First-principles data

compound	space group	system	functional	remark	work function Φ [eV]
CsMo3Te3	P63/m	(10-10) surface, 8.7 Å film	r²SCAN	doubtful	2.86
VW8	I4/mmm	(100) surface, 9.4 Å film	r²SCAN+rVV10	-	4.31
(1 0 0)-oriented Ga3NPSb surface	No. 44	3.7 Å thick film	r²SCAN+D3(BJ)-ATM	-	4.31
(1 1 0)-oriented MgZrRuRh surface	No. 216	8.9 Å thick film	GGA-PBEsol	-	4.31
(0 1 0)-oriented TiRu6Al5 surface	No. 65	12.7 Å thick film	r²SCAN	-	4.72
(0001)-oriented TiAu3Zn3 surface	No. 148	12.0 Å thick film	GGA-PBEsol	-	4.06
Hf2Ni2Ga	-	(101)-cut slab, slab thickness of about 12 Å, indexed in the ordered cell, Ni atoms nearest the surface replaced with Fe	HSEsol	-	3.54
(1 1 0)-oriented PtAuAg2 surface	No. 25	6.9 Å thick film	HSE	doubtful: the k-mesh, or the interpolation on it, may be too coarse	4.83